Calculations on a (100) slab of N3 Y4 (No. 139) (12.2 Å thick) with DFT (PBEsol) yield a work function of 2.36 eV. Calculations on a (311) slab of L12 TaIr3 (No. 221) (3.5 Å thick) with r2SCAN meta-GGA yield a work function of 4.69 eV.